Calculated properties

formula & case & theory & remark & ΔE_des for both gaseous products [eV] \\
\hline
α-cristobalite SiO2(101) with surface densities of 2.4 × 10^14 cm⁻² OSiMe3 and 2.4 × 10^14 cm⁻² OH & etch step (*O)Si(CH3)3 + HF(g) + NH3(g) → (*O)SiF(CH3)2 + CH4(g) + NH3(g) (HF replacing CH3, with NH3 as the proton's relay), surface unit cell of 1.63 nm² & HSE06-D3(BJ)//r²SCAN+rVV10 & not checked against measurements; a better way to the gas may need less & 0.66 \\
amorphous InGaZnO4 (6.9 OH/nm²) & etch step *Zn + *OH + HF(g) + H2O(g) → *Zn-F + H2O(g) + H2O(g) (HF turning OH into H2O, with H2O as the proton's relay, with its F going to Zn), surface unit cell of 1.16 nm² & RPBE//r²SCAN+rVV10 & not checked against measurements; a better way to the gas may need less; one patch of a glass that a learned potential made; the surface is metastable, as it has a lower form & 1.36 \\
hydroxylated monoclinic ZrO2(-111) surface bearing 4.5 bridging OH/nm² & etch step *Zr + *OH + HCl(g) + H2O(g) → *Zr-Cl + H2O(g) + H2O(g) (HCl turning OH into H2O, with H2O as the proton's relay), surface unit cell of 1.33 nm² & RPBE//r²SCAN+rVV10 & not checked against measurements; a better way to the gas may need less & 1.08 \\